Computed values

AlInNSb (space group R3m, #160), on the lattice of InGaNSb / DFT-PBEsol / calculated band-gap energy: 0.0 eV